Simulation summary

Q: What does r2SCAN+rVV10 give for beta-selenium dioxide?
A: The density ρ is 4.41 g/cm3, the formation energy with respect to competing phases is -194 meV/atom and the E_coh is 3.55 eV atom⁻¹.
Experimentally, SeO2 (selenolite, tetragonal, P42/mbc) has a density of 4.161 g/cm³ (299 K, X-ray diffraction).

Task: estimate the HSE result for LiZr2Sn3TaO13 [P21].
Answer: formation energy from the elements -2.47 eV atom⁻¹